B₅N₃As₂ in Amm2, #38 | r2SCAN meta-GGA | volume: 10.9 Å³ per atom